Computed values

Q: What does r²SCAN+rVV10 give for AgBi2Se3Cl (#11)?
A: The energy offset between the first and second valence bands is 0.00 eV.

Task: estimate the r2SCAN result for SrIn5Ga (#123).
Answer: EFG tensor eigenvalue Vzz for Sr 1.55 ×10²¹ V/m², asymmetry parameter η of the Sr EFG tensor 0.00, magnitude of the Sr quadrupole coupling constant 11.4 MHz, highest Sr NQR frequency 1.90 MHz, EFG tensor eigenvalue Vzz for Ga -0.59 ×10²¹ V/m² and asymmetry parameter η of the Ga EFG tensor 0.00

Q: What does r²SCAN with spin–orbit coupling give for RbAcF4 (#123)?
A: The valence-band spin splitting Δv is 0.00 meV, the k-linear spin-splitting coefficient of the valence band is 0.00 eV Å, the CB spin splitting is 0.00 meV and the conduction band spin splitting parameter αc is 0.00 eV Å.

Task: estimate the r²SCAN shifted to the HSE06 gap result for Sr2AgF8 (#71).
Answer: RI (long-wavelength limit) 1.86, high-frequency dielectric constant ε∞ 3.45, refractive index at a wavelength of 589 nm 1.99, long-wavelength refractive-index anisotropy 0.429, birefringence at a wavelength of 589 nm 0.509 and νd 6.6

Task: estimate the r2SCAN result for Li3LuP2 (#164).
Answer: hole effective mass in the ab plane 1.0 m_0 and m*h,∥c 0.16 m_0

Q: What does r²SCAN+rVV10 give for Ca(NH3)2(BH4)2 (#60)?
A: The volume is 8.2 Å³/atom.

Q: What does r2SCAN give for Sc2Ti4Ga3N3 (#15)?
A: The Sc 3d partial density of states at the Fermi level per eV per Sc atom is 0.51, the Ti 3d partial density of states at the Fermi level per eV per Ti atom is 0.63, the Ga 4s partial density of states at the Fermi level per eV per Ga atom is 0.037, the Ga 4p partial density of states at the Fermi level per eV per Ga atom is 0.16 and the N 2p partial density of states at the Fermi level per eV per N atom is 0.042.

Q: What does r²SCAN+rVV10 give for YScC (P21/m)?
A: The rigidity modulus is 34.6 GPa, the E is 89.2 GPa, the Poisson ratio (ν) is 0.29, the density ρ is 3.95 g/cc, the modulus of hydrostatic compression is 69.0 GPa and the A^U is 3.9.

Task: estimate the r2SCAN result for La3AlSn2 (#62).
Answer: La 5d partial density of states at the Fermi level per eV per La atom 0.76, La 4f partial density of states at the Fermi level per eV per La atom 0.051, Al 3p partial density of states at the Fermi level per eV per Al atom 0.18, Sn 5s partial density of states at the Fermi level per eV per Sn atom 0.011 and Sn 5p partial density of states at the Fermi level per eV per Sn atom 0.15

Q: What does r²SCAN+rVV10 give for La2Ge2Bi (Cmmm)?
A: The σ_abs/V for a small spherical nanoparticle in water at λ = 400–700 nm is 13 μm²/μm³ and the σ_abs/V for a small spherical nanoparticle in water at λ = 700–1350 nm is 5.5 μm²/μm³.

Q: What does r2SCAN give for MgS2 (#205)?
A: The rigidity modulus is 42.0 GPa, the E is 104 GPa, the Poisson ratio (ν) is 0.24, the density ρ is 2.58 g/cc, the modulus of hydrostatic compression is 66.4 GPa and the A^U is 0.01.

Task: estimate the r2SCAN result for LaNiRhZn (#160).
Answer: width of the hyperbolic frequency range 0.00 eV and mean imaginary part of the interband dielectric function from 800 to 2500 nm 29

Task: estimate the r2SCAN result for La2MgPd3Zn4 (#115).
Answer: bulk elastic modulus 84 GPa

Q: What does HSE06 give for Na2ZnU2(C2O4)6·4H2O (#2)?
A: The calculated Eg^dir is 3.33 eV.

Q: What does r²SCAN+rVV10 shifted to the HSE06 gap give for K4SnSiS6 (#1)?
A: The direct optical absorption onset E_onset at 1 μm⁻¹ is 3.75 eV, the calculated absorption onset relative to the band gap is 0.16 eV, the direct optical absorption onset E_onset at 10 μm⁻¹ is 4.35 eV, the optical absorption coefficient for vertical transitions at a wavelength of 589 nm is 0.00 per μm and the ideal solar cell efficiency for a 0.5 μm thick absorber with direct absorption only is 0.4 %.

Q: What does r2SCAN give for NiRhCuZn (#216)?
A: The bulk elastic modulus is 188 GPa.

Q: What does r²SCAN+U+rVV10 give for RbTlNiBr6 (#149)?
A: The modulus of the Ni atomic spin moment with SO coupling is 1.64 μB and the total spin moment (SOC included) is 2.00 μB per formula unit.

Task: estimate the r²SCAN+rVV10 result for AgAsSe (#62).
Answer: Ag 4d partial density of states at the Fermi level per eV per Ag atom 0.022, As 4s partial density of states at the Fermi level per eV per As atom 0.016, As 4p partial density of states at the Fermi level per eV per As atom 0.092 and Se 4p partial density of states at the Fermi level per eV per Se atom 0.084

Q: What does r²SCAN+rVV10 give for NaIn4I5 (I4/m)?
A: The volume is 39.2 Å³/atom.

Q: What does r²SCAN+rVV10 give for La3BiSe6 (#36)?
A: The conduction-band effective mass is 1.00 m_0.

Task: estimate the r2SCAN result for Zr6CoSn2 (P-62m).
Answer: plasma frequency 3.78 eV, root-mean-square Fermi velocity 3.62 ×10⁵ m/s, figure of merit ρ0λ 13.2 ×10⁻¹⁶ Ω m², minimum unscreened plasma frequency 2.06 eV, maximum plasma frequency 5.86 eV and resistivity–mean free path product along the best axis 5.80 ×10⁻¹⁶ Ω m²

Task: estimate the r²SCAN+rVV10 shifted to the HSE06 gap result for GaICl (C2/m).
Answer: RI (long-wavelength limit) 2.05, high-frequency dielectric constant ε∞ 4.22, refractive index at a wavelength of 589 nm 2.15, long-wavelength refractive-index anisotropy 0.210, birefringence at a wavelength of 589 nm 0.264 and νd 14

Task: estimate the r²SCAN+U result for CuRuO3 (Im-3).
Answer: g(EF) 0.26 per eV per atom

Task: estimate the r2SCAN result for Cu3MnS4 (P-43m).
Answer: magnitude of the Mn quadrupole coupling constant 0.761 MHz, highest Mn NQR frequency 0.228 MHz, EFG tensor eigenvalue Vzz for S 3.41 ×10²¹ V/m², asymmetry parameter η of the S EFG tensor 0.01, magnitude of the S quadrupole coupling constant 5.73 MHz and highest S NQR frequency 2.86 MHz